Calculated properties

antipolar orthorhombic Pbca Hf0.5Zr0.5O2 with cation fractions of 9.38% yttrium and 9.38% vanadium, stress-free, one quasi-random Hf13Zr13Y3V3O64 cell
functional: DFT-LDA
remark: not checked against measurements
shortest edge length of the pseudo-cubic unit cell: 4.955 angstrom
intermediate axis length of the pseudocubic unit cell: 5.013 angstrom
longest pseudocubic axis: 5.180 angstrom

tetragonal (P42/nmc) HfO2 co-doped with 12.5 at.% Y and 6.25 at.% Mo (cation basis), stress-free, one quasi-random Hf26Y4Mo2O64 cell
functional: DFT (PBEsol)
remark: not checked against measurements; the tetragonal cell is distorted, and is tetragonal only on average
shortest edge length of the pseudo-cubic unit cell: 5.079 angstrom
intermediate axis length of the pseudocubic unit cell: 5.104 angstrom
longest pseudocubic axis: 5.183 angstrom

N-substituted o-ZrO2 (Pca2₁, polar) with N on 3.12% of anion sites and compensating vacancies on 1.56% of O sites, clamped to the polar phase's (111) plane at 0% biaxial strain, in its own lowest orientation, Zr32O61N2 cell
functional: r²SCAN+rVV10
remark: not checked against measurements
shortest edge length of the pseudo-cubic unit cell: 5.072 angstrom
intermediate axis length of the pseudocubic unit cell: 5.097 angstrom
longest pseudocubic axis: 5.266 angstrom

tetragonal (P42/nmc) ZrO2 with Si on 3.12% of the cation sites and Sn on 3.12% of the cation sites, stress-free, one quasi-random Zr30SiSnO64 cell
functional: r²SCAN+rVV10
remark: not checked against measurements
shortest edge length of the pseudo-cubic unit cell: 5.074 angstrom
intermediate axis length of the pseudocubic unit cell: 5.075 angstrom
longest pseudocubic axis: 5.210 angstrom

HfO2 + 6.25 at.% La (cation basis), orthorhombic Pbca, antipolar, with 1.56% of O sites empty to balance the dopant charge, clamped to the polar phase's (001) plane at -2% biaxial strain, in its own lowest orientation, one quasi-random Hf30La2O63 cell
functional: DFT (PBEsol)
remark: not checked against measurements
shortest edge length of the pseudo-cubic unit cell: 4.943 angstrom
intermediate axis length of the pseudocubic unit cell: 5.154 angstrom
longest pseudocubic axis: 5.258 angstrom

tetragonal (P42/nmc) HfO2 with Li on 6.25% of the cation sites and compensating vacancies on 4.69% of the O sites, stress-free, one quasi-random Hf30Li2O61 cell
functional: DFT (PBEsol)
remark: not checked against measurements; the tetragonal cell is distorted, and is tetragonal only on average
shortest edge length of the pseudo-cubic unit cell: 5.074 angstrom
intermediate axis length of the pseudocubic unit cell: 5.085 angstrom
longest pseudocubic axis: 5.095 angstrom

polar orthorhombic (Pca21) ZrO2 with Ce on 6.25% of the cation sites, clamped to the polar phase's (001) plane at +3% biaxial strain, in its own lowest orientation, one quasi-random Zr30Ce2O64 cell
functional: DFT-LDA
remark: not checked against measurements
shortest edge length of the pseudo-cubic unit cell: 4.935 angstrom
intermediate axis length of the pseudocubic unit cell: 5.195 angstrom
longest pseudocubic axis: 5.386 angstrom

ZrO2 + 6.25 at.% Lu (cation basis), orthorhombic Pbca, antipolar, with 1.56% of O sites empty to balance the dopant charge, clamped to the polar phase's (111) plane at -2% biaxial strain, in its own lowest orientation, one quasi-random Zr30Lu2O63 cell
functional: DFT (PBEsol)
remark: not checked against measurements
shortest edge length of the pseudo-cubic unit cell: 4.999 angstrom
intermediate axis length of the pseudocubic unit cell: 5.064 angstrom
longest pseudocubic axis: 5.214 angstrom

Y-substituted polar orthorhombic ZrO2 with Y on 12.5% of cation sites and 3.12% of the O sites vacant to compensate it, clamped to the polar phase's (001) plane at +2% biaxial strain, in its own lowest orientation, one quasi-random Zr28Y4O62 cell
functional: r²SCAN+rVV10
remark: not checked against measurements
shortest edge length of the pseudo-cubic unit cell: 5.044 angstrom
intermediate axis length of the pseudocubic unit cell: 5.203 angstrom
longest pseudocubic axis: 5.388 angstrom